formula	space group	case	functional	remark	frequency below which phonons carry 50% of the heat [THz]	MFP below which phonons contribute 50% of the lattice thermal conductivity [nm]
aluminium antimonide	F-43m	Mn_Al defect, within the relaxation time approximation at 300 K, 1 × 10^20 defects per cm^3, each with charge -1 and 5 unpaired electrons, no scattering by free carriers	PBEsol (partly with r2SCAN force constants) + T-matrix and Boltzmann transport	the same calculation in r2SCAN missed its lab check on dopants that give free carriers; the defect's scattering is probably a little low; leaves out scattering by the defect's spin or reorientation	1.1	550
4H-carborundum	-	Ca_C defect, 4H polytype, Ca on the hexagonal C site and relaxed off it, q = +3, 1 unpaired electron, carrier scattering excluded, 1e20 defects/cm³, T = 300 K, relaxation-time approximation	PBEsol (partly with r2SCAN force constants) + T-matrix and Boltzmann transport	the same calculation in r2SCAN missed its lab check on dopants that give free carriers; the defect's scattering is probably a little low; leaves out scattering by the defect's spin or reorientation; may not be converged in the phonon mesh; rough, as its electronic state depends on the k-points	2.0	1100
zincblende zinc monoselenide	-	Sb_Se defect, charge state -1, free-carrier scattering neglected, defect concentration 1 × 10²⁰ cm⁻³, T = 300 K, RTA	r2SCAN + T-matrix and Boltzmann transport	this method missed its lab check on dopants that give free carriers; the defect's scattering is probably a little low; the change in the bonds probably reaches beyond the atoms calculated	1.3	110
ZnTe	F-43m	As on Zn's site, charge +1, no free-carrier scattering, 1e20 defects/cm³, 300 K, relaxation-time approximation	r2SCAN + T-matrix and Boltzmann transport	this method missed its lab check on dopants that give free carriers; the defect's scattering is probably a little low	1.2	85
wurtzite aluminium nitride	P6_3mc	Co_Al defect, within the relaxation time approximation at 300 K, 1 × 10^20 defects per cm^3, each with charge +1 and 5 unpaired electrons, no scattering by free carriers	HSE06 (partly with r2SCAN force constants) + T-matrix and Boltzmann transport	the same calculation in r2SCAN missed its lab check on dopants that give free carriers; the defect's scattering is probably a little low; leaves out scattering by the defect's spin or reorientation	3.5	550
zinc-blende GaAs	F-43m	Ni on Ga's site, neutral, 3 unpaired electrons, 1e20 defects/cm³, 300 K, relaxation-time approximation	PBEsol (partly with r2SCAN force constants) + T-matrix and Boltzmann transport	the same calculation in r2SCAN missed its lab check; leaves out scattering by the defect's spin or reorientation; from a small supercell, whose images affect the defect strongly; sensitive to a small gap between the defect's levels	1.5	210
zincblende gallium monophosphide	F-43m	Cr_Ga defect, within the relaxation time approximation at 300 K, 1 × 10^20 defects per cm^3, each with charge -1 and 4 unpaired electrons, no scattering by free carriers	PBEsol (partly with r2SCAN force constants) + T-matrix and Boltzmann transport	the same calculation in r2SCAN missed its lab check on dopants that give free carriers; the defect's scattering is probably a little low; leaves out scattering by the defect's spin or reorientation; rough, as its electronic state depends on the k-points; sensitive to a small gap between the defect's levels	2.8	58
hexagonal indium mononitride	-	Y_In defect, charge state 0, defect concentration 1×10²⁰ cm⁻³, T = 300 K, within the RTA	PBEsol (partly with r2SCAN force constants) + T-matrix and Boltzmann transport	the same calculation in r2SCAN missed its lab check; the host's gap nearly or wholly closes in this functional	2.2	210
m-hafnium(IV) oxide	-	N_O defect, threefold O site, charge +4, 1 unpaired electron, N relaxed off the site, like an interstitial beside a vacancy, no free-carrier scattering, 1e20 defects/cm³, 300 K, relaxation-time approximation	r2SCAN + T-matrix and Boltzmann transport	this method missed its lab check on dopants that give free carriers; the defect's scattering is probably a little low; leaves out scattering by the defect's spin or reorientation; the host's anharmonic force constants fit less well than usual	2.0	37
bixbyite diindium trioxide	-	Ru_In defect, indium site with S6 site symmetry, charge +2, 3 unpaired electrons, no scattering by free carriers, 1e20 defects per cm³, 300 K, RTA	HSE06 (partly with r2SCAN force constants) + T-matrix and Boltzmann transport	the same calculation in r2SCAN missed its lab check on dopants that give free carriers; the defect's scattering is probably a little low; leaves out scattering by the defect's spin or reorientation; the change in the bonds probably reaches beyond the atoms calculated	1.5	130
β-trisilicon tetranitride	P6_3/m	Ir_Si defect, charge state +1, free-carrier scattering neglected, defect concentration 1 × 10²⁰ cm⁻³, T = 300 K, RTA	PBEsol (partly with r2SCAN force constants) + T-matrix and Boltzmann transport	the same calculation in r2SCAN missed its lab check on dopants that give free carriers; the defect's scattering is probably a little low; this method makes the pure crystal's conductivity far too high	5.9	29
ZnInGaO4	R3m	interstitial Si, ordered model, charge +4, no free-carrier scattering, 1e20 defects/cm³, 300 K, relaxation-time approximation	r2SCAN + T-matrix and Boltzmann transport	this method missed its lab check on dopants that give free carriers; the defect's scattering is probably a little low; the real, disordered material conducts heat much less well; rough, as an atom is too loosely held to be harmonic; its structure depends on the supercell's size	2.1	34
alpha-Ga2O3	R-3c	Fe on Ga's site, charge +2, 3 unpaired electrons, no free-carrier scattering, 1e20 defects/cm³, 300 K, relaxation-time approximation	HSE06 (partly with r2SCAN force constants) + T-matrix and Boltzmann transport	the same calculation in r2SCAN missed its lab check on dopants that give free carriers; the defect's scattering is probably a little low; leaves out scattering by the defect's spin or reorientation	2.5	58
zinc-blende GaSb	F-43m	O on Sb's site, charge -1, O relaxed off the site, no free-carrier scattering, 1e20 defects/cm³, 300 K, relaxation-time approximation	r2SCAN + T-matrix and Boltzmann transport	this method missed its lab check on dopants that give free carriers; the defect's scattering is probably a little low	0.91	280
hexagonal gallium mononitride	-	Si_N defect, charge 0, 1 unpaired e⁻, defect conc. 1E20/cm³, temp. 300 K, BTE-RTA	PBEsol (partly with r2SCAN force constants) + T-matrix and Boltzmann transport	the same calculation in r2SCAN missed its lab check; leaves out scattering by the defect's spin or reorientation; the change in the bonds probably reaches beyond the atoms calculated; from a small supercell, whose images affect the defect strongly	2.2	180
sapphire (aluminum(III) oxide)	-	Sc_Al defect, net charge -1, 1 unpaired e⁻, 1E20 defects/cc, temperature 300 K, relaxation-time approx., free-carrier scattering omitted	PBEsol (partly with r2SCAN force constants) + T-matrix and Boltzmann transport	the same calculation in r2SCAN missed its lab check on dopants that give free carriers; the defect's scattering is probably a little low; leaves out scattering by the defect's spin or reorientation; sensitive to a small gap between the defect's levels	4.3	53